{"formula": "Mg₅BaAs₄", "sg": "P3̄m1", "case": "point defect Li_Mg, 1b site (0, 0, 0.5)", "xc": "r²SCAN with HSE06 band edges", "transition level above valence band (0/-1) [eV]": 0.01, "transition level below conduction band (0/-1) [eV]": 1.37}